DFT results

formula  system  theory  remark  result
dissociation of adsorbed Si2H6 into 2 adsorbed SiH3 on Mo(321) at a Br precoverage of 6.3 nm⁻²  1.11 nm² cell  RPBE//rev-vdW-DF2  not checked against measurements; an adsorbed state may be short-lived; it may split as it lands; the layer rearranges into a higher form than its reference, and a lower one may exist  reaction energy with each species adsorbed separately -1.95 eV
extra Ge atom in organosilicate glass (SiCOH) with one methyl group to three Si  charge 0, mean over cells' lowest sites  PBEsol on r²SCAN geometries  not checked against measurements; the glass is a bond-switching model  insertion energy relative to bulk Ge 2.06 eV; solution energy relative to a free germanium atom -2.09 eV
bilayer of HfSSe (Se-Hf-S from the bottom) on HfSSe (S-Hf-Se from the bottom) in AbC AcB stacking  sites lettered from the bottom, anions in capitals  optB86b-vdW  not checked against measurements  change in electrostatic potential from the bottom vacuum to the top vacuum 82.9 mV; rigid-layer shear mode frequency 13.0 cm⁻¹; ω_LBM (rigid layers) 28.7 cm⁻¹; atom-averaged electrostatic potential of the upper layer minus that of the lower layer 69.9 mV
COOH adsorbed on an Ir(111) slab already carrying 2.5 Me-amd per nm²  1.61 nm² cell, Me-amd: N,N'-dimethylacetamidinate  optB88-vdW//rev-vdW-DF2  the same calculation in rev-vdW-DF2 missed its lab check on clean surfaces  reaction energy to form it from the gases H2O, CH4 and H2 0.95 eV